First-principles data

- Mn1 Ni1 O8 W2 (space group C2/m, no. 12): PBE+U largest atomic spin magnetic moment 4.610 Bohr magnetons
- VS2, sheet, +2.4% biaxial strain in its plane: PBEsol mean nearest-neighbour (NN) spacing 2.348 Å, height difference Δz between the highest and lowest atoms 2.895 Å, distance from vanadium to the closest atom in its first coordination shell 2.348 Å, maximum distance from V to its first-shell neighbors 2.348 Å
- VNb3S4Se4 (space group P-3m1), -1% biaxial strain in the (0001) plane: PBE+D3(BJ) cell parameter a 3.309 Å, c 23.68 Å, density 5.721 g/cm3, mean nearest-neighbour (NN) spacing 2.485 Å, distance from selenium to the closest atom in its first coordination shell 2.474 Å, maximum distance from Se to its first-shell neighbors 2.587 Å
- ordered Cd$_{0.5}$Hg$_{0.5}$Br$_{2}$, atomically thin sheet: PBEsol ΔH$_{f}$ -0.78 eV per atom
- C6 Si5 Ti1 (space group P3m1, no. 156): PET-OMat-S (machine-learned potential) mean atomic volume 11.0 Å³ per atom
- Al2 O6 Sr1 Ti1 (space group P4/mmm, no. 123): PBEsol K$_{0}$ 198 GPa
- Au5 Ba1 (space group P6/mmm, no. 191): r2SCAN D(E) averaged from about 0.2 eV below to about 0.2 eV above E$_{F}$ 0.457 states/eV per atom
- Co1 Ta1 Ti1 (space group P3m1, no. 156): AM05 D(E) averaged from about 0.2 eV below to about 0.2 eV above E$_{F}$ 1.515 states/eV per atom, mean carrier speed at the Fermi energy 1.905 10⁵ m/s, DOS spin polarization near E$_{F}$ 13.08 %, largest atomic spin magnetic moment 0.443 Bohr magnetons
- Al2 As4 In1 Y1 (space group P4/mmm, no. 123): PET-OMAD-S (machine-learned potential) G$_{Hill}$ 33.41 GPa, aggregate Young's modulus Y (VRH) 87.65 GPa, elastic stiffness c11 128.6 GPa, elastic stiffness c12 68.77 GPa, elastic stiffness c13 37.92 GPa, elastic stiffness c33 151.8 GPa
- strontium gallate (space group Cc, no. 9): MACE-MPA-0 (machine-learned potential) K$_{0}$ 65 GPa
- Ag1 Mo7 (space group C2/m, no. 12): PET-OMat-S (machine-learned potential) (remark: without LO-TO splitting) highest phonon wavenumber at q = 0 (without LO–TO splitting) 270 1/cm
- LiAuSb (space group F-43m): r2SCAN mean atomic volume 21.5 Å³ per atom
- GaCl2 (space group Pnna), +1.5% biaxial strain in the (001) plane: HSE06@PBE calculated bandgap energy 4.68 eV
- Ba1 Li2 O7 V2 (space group Cmcm, no. 63): r2SCAN magnetic moment per atom 0.00 Bohr magnetons per atom
- LAO (space group P2$_{1}$/m, no. 11): PBEsol ΔH$_{f}$ -3.34 eV per atom; vs experiment: LaAlO3 (perovskite, R-3c): formation enthalpy = -1801.6 kJ/mol (298 K)
- O8 P2 Sr3 (space group R$\bar{3}$m, no. 166), on the lattice of Ba3P2O8: PBE0@PBE calculated minimum vertical band gap 7.425 eV
- aluminum antimonide (space group F$\bar{4}$3m, no. 216): LDA calculated minimum vertical band gap 1.518 eV; vs experiment: smallest direct gap = 2.22 eV (300 K, optical)
- O6 Pb2 Sn1 Ti1 (space group Pmm2, no. 25), +0.75% biaxial strain in the (100) plane: MACE-MPA-0 (machine-learned potential) strain-induced change in total energy 0.782 meV per atom, mean in-plane stress σ$_{∥}$ (positive = tensile) 1.203 GPa
- Ge2 O6 Sn1 Zr1 (space group R3m, no. 160), -1% biaxial strain in the (10-10) plane: MACE-MPA-0 (machine-learned potential) mean atomic volume 14.5 Å³ per atom
- Ag2 Br1 Cl2 Li1 (space group P3m1, no. 156), +3% biaxial strain in the (0001) plane: GW (G₀W₀@PBE) calculated bandgap energy 3.30 eV
- zinc-blende indium phosphide (space group F$\bar{4}$3m, no. 216): HSE06@PBE calculated bandgap energy 1.12 eV; vs experiment: band gap = 1.35 eV (300 K)
- BiTaP2Cl2 (space group P-6m2): r2SCAN+D3(BJ) density 6.869 g/cm3, mean nearest-neighbour (NN) spacing 2.725 Å, cell parameter a 3.213 Å, c 14.13 Å, average Bi-site bond length (6 nearest neighbors) 2.901 Å
- MnZnO3 (space group R32), +3% biaxial strain in the (0001) plane: LDA (remark: doubtful) effective mass of electrons 3.15 m_e
- As2 In6 P1 Sb3 (space group P3m1, no. 156): r2SCAN G$_{Hill}$ 24.73 GPa, aggregate Young's modulus Y (VRH) 63.75 GPa, elastic stiffness c11 86.93 GPa, elastic stiffness c12 34.33 GPa, elastic stiffness c13 28.35 GPa, elastic stiffness c33 97.44 GPa